Computed values

CsLiWO4 (space group F-43m) was studied in r²SCAN, where its net moment equals 0.00 μB per atom.
Within vdW-DF-cx, Mg(OH)2 (space group Cm) is found to have a net moment of 0.00 μB per atom.
PrMoO3 (space group Pnma) was studied in r2SCAN+U (remark: 4f moments left out), where its net moment equals 0.00 μB per atom.
La2ZnSi3 (space group P6/mmm) was studied in r²SCAN, where its net moment equals 0.00 μB per atom.
Within r²SCAN, Y13Co4Ni2 (space group Immm) is found to have a net moment of 0.09 μB per atom.
Within r2SCAN+D4, CuBr (space group I4/m) is found to have a net moment of 0.00 μB per atom.
Within r2SCAN+U, MnScTiO4 (space group C2/c) is found to have a net moment of 0.00 μB per atom.
Within r²SCAN, CsCoH8 (space group I-4m2) is found to have a net moment of 0.00 μB per atom.